Ag3AlS4 [I-42m] | MACE-MPA-0 (machine-learned potential) | shear modulus (VRH average) 8.83 GPa | Hill Young's modulus EH 25.31 GPa | stiffness matrix element C11 66.80 GPa | stiffness matrix element C12 60.77 GPa | stiffness matrix element C13 59.35 GPa | stiffness matrix element C33 71.39 GPa
BaO3Zn2 [Immm, no. 71] | rigid-ion Morse (force field) (remark: doubtful: it relaxed to a cell whose proportions differ from the given one's by over 8%) | shear modulus (VRH average) 49.67 GPa | Hill Young's modulus EH 131.2 GPa | VRH Poisson's ratio 0.320 | aggregate compressional wave velocity VP 5.260 km/s | S-wave velocity of the polycrystalline material 2.704 km/s | θD from elastic constants 384.6 K
Al2HgO4 [P-42m, no. 111] | MACE-MPA-0 (machine-learned potential) | shear modulus (VRH average) 40.86 GPa | Hill Young's modulus EH 107.8 GPa | stiffness matrix element C11 128.1 GPa | stiffness matrix element C12 93.72 GPa | stiffness matrix element C13 72.04 GPa | stiffness matrix element C33 160.0 GPa
Co7Ti [P-6m2, no. 187] | PET-OMat-S (machine-learned potential) | shear modulus (VRH average) 74.53 GPa | Hill Young's modulus EH 194.4 GPa | stiffness matrix element C11 273.5 GPa | stiffness matrix element C12 137.0 GPa | stiffness matrix element C13 89.24 GPa | stiffness matrix element C33 308.9 GPa
C3TaTi3 [Cmcm, no. 63] | GFN1-xTB (tight binding) | shear modulus (VRH average) 134.1 GPa | Hill Young's modulus EH 339.0 GPa | VRH Poisson's ratio 0.264 | aggregate compressional wave velocity VP 7.144 km/s | S-wave velocity of the polycrystalline material 4.048 km/s | θD from elastic constants 613.0 K
AgAlMg2S4 [Ama2, no. 40] | PET-MAD-S 1.6 (machine-learned potential) | shear modulus (VRH average) 20.31 GPa | Hill Young's modulus EH 55.02 GPa | max. Γ phonon freq. (computed cell) 471.8 cm^-1 | configurational energy (I-42m ordering taken as zero) 32.99 meV/atom | VRH Poisson's ratio 0.355 | aggregate compressional wave velocity VP 5.540 km/s
Co3Zn [Imm2, no. 44] | MACE-MPA-0 (machine-learned potential) | shear modulus (VRH average) 61.29 GPa | Hill Young's modulus EH 164.4 GPa | VRH Poisson's ratio 0.341 | aggregate compressional wave velocity VP 5.419 km/s | S-wave velocity of the polycrystalline material 2.660 km/s | θD from elastic constants 392.8 K
BaMoS3 [Pm-3m] | DFT-r2SCAN (remark: doubtful) | shear modulus (VRH average) 37.08 GPa | Hill Young's modulus EH 98.29 GPa | stiffness matrix element C11 133.8 GPa | stiffness matrix element C12 73.75 GPa | VRH Poisson's ratio 0.325 | aggregate compressional wave velocity VP 5.371 km/s
CoInRu4 [Pm] | MACE-MPA-0 (machine-learned potential) | shear modulus (VRH average) 97.40 GPa | Hill Young's modulus EH 254.4 GPa | VRH Poisson's ratio 0.306 | aggregate compressional wave velocity VP 5.609 km/s | S-wave velocity of the polycrystalline material 2.967 km/s | θD from elastic constants 405.3 K
Au2CoIn2 [P3m1, no. 156] | PET-OMat-S (machine-learned potential) | shear modulus (VRH average) 22.10 GPa | Hill Young's modulus EH 61.02 GPa | stiffness matrix element C11 113.3 GPa | stiffness matrix element C12 82.07 GPa | stiffness matrix element C13 58.06 GPa | stiffness matrix element C33 143.6 GPa
BNi2Rh4Ti2 [I4/mmm, no. 139] | MACE-MPA-0 (machine-learned potential) | shear modulus (VRH average) 90.56 GPa | Hill Young's modulus EH 240.1 GPa | stiffness matrix element C11 387.4 GPa | stiffness matrix element C12 151.9 GPa | stiffness matrix element C13 163.8 GPa | stiffness matrix element C33 334.4 GPa
Ag2Co2Cu3 [R3m, no. 160] | PET-OMat-S (machine-learned potential) | shear modulus (VRH average) 42.25 GPa | Hill Young's modulus EH 114.5 GPa | stiffness matrix element C11 216.1 GPa | stiffness matrix element C12 112.9 GPa | stiffness matrix element C13 80.43 GPa | stiffness matrix element C33 207.9 GPa
Fe3GaPt4 [Pmmm, no. 47] | PET-OMat-S (machine-learned potential) | shear modulus (VRH average) 100.8 GPa | Hill Young's modulus EH 257.6 GPa | VRH Poisson's ratio 0.279 | aggregate compressional wave velocity VP 4.584 km/s | S-wave velocity of the polycrystalline material 2.540 km/s | θD from elastic constants 353.6 K
ordered KTe0.75Se0.25 [Pm, no. 6] | PET-OMat-S (machine-learned potential) | shear modulus (VRH average) 6.70 GPa | Hill Young's modulus EH 17.14 GPa | VRH Poisson's ratio 0.279 | aggregate compressional wave velocity VP 2.475 km/s | S-wave velocity of the polycrystalline material 1.370 km/s | θD from elastic constants 137.7 K
TiCuFeAl [F-43m] | PET-OMat-S (machine-learned potential) | shear modulus (VRH average) 55.22 GPa | Hill Young's modulus EH 145.4 GPa | stiffness matrix element C11 169.4 GPa | stiffness matrix element C12 113.7 GPa | stiffness matrix element C44 87.10 GPa | VRH Poisson's ratio 0.317
Cu2S2Se2TiZn [Aem2, no. 39] | PET-OMat-S (machine-learned potential) | shear modulus (VRH average) 16.58 GPa | Hill Young's modulus EH 45.83 GPa | max. Γ phonon freq. (computed cell) 350.6 cm^-1 | configurational energy (Fmm2 ordering taken as zero) 55.47 meV/atom | VRH Poisson's ratio 0.382 | aggregate compressional wave velocity VP 4.351 km/s